At the GGA-PBEsol level, ZnRhSr<sub>2</sub> (#160) shows a K<sub>0</sub> of 26 GPa.